Formula	System	Functional	Remark	Shortest Co-Cu distance [Å]	Expansion normal to the boundary, relative to the clean one [Å]
Co at the Σ7 (111) twist grain boundary in fcc Cu	substitutional (Cu replaced), solute loading 0.86 atoms per nm²	r²SCAN	the solute's site lies off the boundary plane; the solute changed the boundary's structure	2.52	0.00